First-principles data

We ran PBE+U on infinite-layer LaNiO2 and found that its calculated band gap is 0.46 eV.